First-principles data

| Compound | Functional | Remark | Rate per path of hopping in the second easiest direction (25 °C) [s⁻¹] | Rate per path of hopping in the second easiest direction (100 °C) [s⁻¹] | Rate per path of hopping in the second easiest direction (250 °C) [s⁻¹] | Rate per path of hopping in the second easiest direction (400 °C) [s⁻¹] |
|---|---|---|---|---|---|---|
| lone Zr ad-atom on Cu(110) | transition-state theory on r2SCAN+rVV10 | this method missed its lab check on barriers; the adatom is metastable, as it's lower once it enters or rearranges the surface | 5.4e-19 | 8.3e-13 | 9.4e-06 | 0.076 |